First-principles data

Task: estimate the GW (G₀W₀@PBE) result for SnSiO4 (space group Cmmm) (on the lattice of SnGeO4).
Answer: computed smallest direct gap 2.417 eV

Task: estimate the PBEsol result for a two-dimensional (2D) nanosheet of gallium telluride (remark: doubtful).
Answer: electron affinity 3.8 eV

Task: estimate the r2SCAN result for AgLiClBr (space group P3m1) ((10-10) biaxial strain, ε = +1%).
Answer: computed smallest direct gap 2.520 eV

Q: What does PBEsol give for the zirconium molybdenum iron silicide ZrMo3Fe3Si6 (space group Cmm2) (remark: not the ground state)?
A: The net moment is 0.5 μB/atom.

Task: estimate the PBEsol result for the hafnium titanium vanadium oxide Hf2TiVO8 (space group Cm) ((001) biaxial strain, ε = +1.2%).
Answer: lattice constant a 12.91 Å, lattice constant b 3.899 Å, lattice constant c 6.627 Å, density 6.082 g/cm³, mean distance to the nearest neighbour 1.890 Å and shortest distance from V to its first shell of neighbours 1.664 Å

Q: What does PBE give for Cd4SeTe3 (space group P3m1) ((0001) biaxial strain, ε = +2%)?
A: The lowest optical phonon at the zone centre (negative if imaginary) is 22.15 cm⁻¹.

Q: What does r2SCAN give for the scandium indium gallium nitride Sc2InGaN4 (space group C2) (remark: doubtful: it includes the strain energy of another functional's geometry)?
A: The energy relative to the Pmm2 order is 0.944 meV/atom.

Task: estimate the PBEsol result for TiTaSiGe (space group Pmmm) ((001) biaxial strain, ε = +2.25%).
Answer: lattice constant a 3.653 Å, lattice constant b 4.694 Å, lattice constant c 7.359 Å, density 8.671 g/cm³, mean distance to the nearest neighbour 2.578 Å and shortest distance from Ta to its first shell of neighbours 2.621 Å

Task: estimate the PBE result for LaZnGa (space group P-6m2) (remark: doubtful: it includes the strain energy of another functional's geometry).
Answer: energy of formation -0.5 eV/atom

Task: estimate the LDA result for the cadmium manganese telluride CdMnTe2 (space group P-3m1) (-1% uniaxial deformation along [0001]).
Answer: net moment 1.1 μB/atom

Task: estimate the PBE result for the lithium aluminum titanium oxide LiAlTi2O6 (space group Pmm2).
Answer: energy of formation -2.7 eV/atom

Task: estimate the Tersoff (force field) result for wurtzite zinc oxide (+3% shear deformation between [11-20] and [0001]).
Answer: energy relative to the unstrained cell 1.400 meV/atom and shear stress 1.232 GPa